First-principles data

Formula, Space group, System, Functional, Remark, Result
Pt2Bi2O7 pyrochlore, -, H interstitial defect (H_i), r2SCAN with HSE06 band edges, -, number of unpaired spins in charge state +1 0.00; number of unpaired spins in charge state 0 1
CaAsO3(100) slab, P-1, "2 O termination above O, from the bulk band edges", DFT-r2SCAN, -, ionization potential (IP) 6.4 eV
cuprite Cu2O, -, H–H complex (H_i–H_i), DFT-HSE06, the host may rearrange around H_i–H_i(-2); the host may rearrange around H_i(-1), "E_b (Fermi level at the conduction band minimum, > 0 is attractive) 0.55 eV"
α-AlCaF5, -, -, DFT-r2SCAN, -, minimum Al–F interatomic distance 1.76 Å; minimum Ca–F interatomic distance 2.21 Å
ferroelectric orthorhombic HfO2, -, H–vacancy complex (H_i–v_O), DFT-HSE06, the atom fills the vacancy, M_tot (q = +1) 0 μB
ScAsS3, Pnma, "Zr atom occupying a Sc lattice site (Zr_Sc), Δμ at the growth limit of lowest defect ΔH_f", r2SCAN+rVV10 with HSE06 band edges, further charges may be stable, "E_f(q = +1, E_F = E_VBM) -0.87 eV"
Mg2V2O7, P-1, "Li on Mg's site, site 2i at 0.01 0.29 0.08", DFT-HSE06, further charges may be stable, transition level ε(3+/2+) measured from the VBM 0.38 eV; transition level ε(3+/2+) measured down from the CBM 4.14 eV; transition level ε(2+/1-) measured from the VBM 1.29 eV; transition level ε(2+/1-) measured down from the CBM 3.22 eV
InZnYb(0001) slab, P6_3/mmc, "Yb termination above ZnIn and, on the other side, ZnIn termination above Yb", DFT-r2SCAN, -, averaged surface energy E_surf 0.90 J m⁻²; directionally averaged mean tensile surface stress f 0.3 N/m
MgCdSi2As4, I-4, "Si vacancy, site 2d at 0 0.5 0.75, in the growth that favours it most", r2SCAN with HSE06 band edges, further charges may be stable, "E_f(q = -3, E_F = E_VBM) 6.21 eV; E_f(q = -4, E_F = E_VBM) 7.92 eV"
h-BN, P63/mmc, Mg on B's site next to a vacancy of B, DFT-HSE06, Mg_B–v_B(0) can rearrange into a lower defect; Mg_B–v_B(0) has rearranged away from the named sites; Mg_B–v_B can rearrange into a lower defect, M_tot (q = 0) 2 μB
Al2Fe3Si3, P-1, "As atom occupying a Si lattice site (As_Si), Wyckoff position 2i (0.46, 0.59, 0.65), at the chemical potential limit that most favours the defect", r2SCAN with HSE06 band edges, further charges may be stable, formation energy ΔE_f with the Fermi level at the center of the bandgap 1.64 eV
V2Gd2O7(331) slab, Fd-3m, "O termination above O and Gd3VO4 and, on the other side, 2 O termination above O", DFT-r2SCAN, -, averaged surface energy E_surf 0.97 J m⁻²; directionally averaged mean tensile surface stress f 0.8 N/m
Mn2AlB2, P4/mbm, "(201) surface, ending in B over Mn", DFT-r2SCAN, -, E_vac − E_F 4.8 eV
MnCoGe0.5Si0.5, Pnma, random substitutional alloy, DFT-r2SCAN, -, mean first-shell distance R for Mn–Si pairs 2.57 Å; mean first-shell distance R for Mn–Ge pairs 2.60 Å; mean first-shell distance R for Co–Si pairs 2.26 Å; mean first-shell distance R for Co–Ge pairs 2.31 Å
2H-MoS2, P63/mmc, interstitial Zn, r2SCAN+rVV10 with HSE06 band edges, further charges may be stable, number of unpaired spins in charge state +2 0.00; number of unpaired spins in charge state +1 1; number of unpaired spins in charge state 0 0.00
Sc11Nb3O24, P1, "Zr on Sc's site, site 1a at 0.18 0.36 0.88, in the growth that favours it most", r2SCAN with HSE06 band edges, -, "E_f(q = +1, E_F = E_VBM) -3.77 eV; E_f(q = 0, E_F = E_VBM) 0.16 eV"
CdMg2S3, Fdd2, "missing S atom (v_S), 16b position, fractional coordinates 0.01, 0.08, 0.88, optimal growth conditions for forming the defect", r2SCAN with HSE06 band edges, further charges may be stable, "E_f(q = +2, E_F = E_VBM) -1.64 eV; E_f(q = +1, E_F = E_VBM) 0.44 eV; E_f(q = 0, E_F = E_VBM) 1.86 eV"
monoclinic ZrO2, P2_1/c, Y–Sr complex (Y_Zr–Sr_Zr), DFT-HSE06, -, metastable transition level ε(2-/3-) measured from the VBM 1.11 eV; metastable transition level ε(2-/3-) measured down from the CBM 4.10 eV
Ca2Pd3In, R-3m, "(01-12) surface, ending in half a plane of PdIn over Ca", DFT-r2SCAN, -, mean tensile surface stress (τ_11 + τ_22)/2 1.5 N/m
GaAgSe2(110) slab, Pmn2_1, Ag termination above Se, r2SCAN+rVV10, -, outward displacement of the outermost Ag atoms relative to the slab centre -1.26 Å
A15 IrMo3(110) slab, -, "Mo termination above Ir and, on the other side, Mo termination above Mo and Ir", DFT-r2SCAN, -, averaged surface energy E_surf 3.10 J m⁻²; directionally averaged mean tensile surface stress f 0.8 N/m
MgPtAl, Pnma, "(101) surface, ending in MgPt over Mg", DFT-r2SCAN, -, E_vac − E_F 3.8 eV
BaSO4, Pnma, "F atom occupying an O lattice site (F_O), Wyck. 4c, x/a = 0.19, y/b = 0.25, z/c = 0.55", DFT-HSE06, -, transition level ε(1+/1-) measured from the VBM 3.50 eV; transition level ε(1+/1-) measured down from the CBM 4.62 eV
clinobarylite (Be2BaSi2O7), -, "Al atom occupying a Si lattice site (Al_Si), Δμ at the growth limit of lowest defect ΔH_f", r2SCAN with HSE06 band edges, -, formation energy ΔE_f with the Fermi level at the center of the bandgap -0.23 eV